compound	symmetry	functional	result
tausonite (SrTiO<sub>3</sub>)	-	PET-MAD-S 1.6 (machine-learned potential)	energy relative to the P63/mmc structure -41.22 meV/atom
Na<sub>4</sub>FeO<sub>3</sub>	Cc, No. 9	PBE+U	net moment 0.00 μB/atom